Computed values

We ran GGA-PBEsol on the (010) surface of Cs2PbSbH [P21/m] (11.6 Å film) and found that its electron affinity is 2.72 eV. We ran HSE06 hybrid DFT on a sheet of TiS2I2 and found that its electron affinity is 4.66 eV. When a sheet of UNI [P4/nmm] (1 layer) is calculated with HISS (remark: doubtful), the electron affinity is 3.33 eV. When a (110) film of BaInTaO5 (about 11 Å thick (on the ordered crystal's own axes), with Ca for the outermost Ba) is calculated with HSE06 hybrid DFT, the electron affinity is 3.15 eV. We ran DFT-LDA on the (010) surface of NaO [Immm] (9.7 Å film) and found that its electron affinity is 2.50 eV. When the (100) tetragonal BeCd3S4 surface [#121] (5.6 Å film) is calculated with GGA-PBEsol, the electron affinity is 5.10 eV. When a (11-20) film of CaZrP2 (about 9 Å thick (on the ordered crystal's own axes), with Mg for the outermost Ca) is calculated with HSE12s+SOC, the electron affinity is 4.43 eV. We ran r2SCAN+rVV10 on the (010) orthorhombic Ga3NP2 surface [#44] (21.9 Å film) and found that its electron affinity is 4.81 eV. When the (11-20) rhombohedral In2Ga3AsSb4 surface [#160] (8.8 Å film) is calculated with DFT-LDA, the electron affinity is 3.99 eV. We ran GGA-PBEsol on the (11-20) rhombohedral Pb3CdSnS5 surface [#160] (6.1 Å film) and found that its electron affinity is 4.02 eV. When the (100) orthorhombic PbSbO2I surface [#63] (11.5 Å film) is calculated with r2SCAN meta-GGA, the electron affinity is 4.53 eV. We ran HSE06 hybrid DFT on the (100) tetragonal Rb2NiBr5 surface [#107] (7.4 Å film) and found that its electron affinity is 5.77 eV.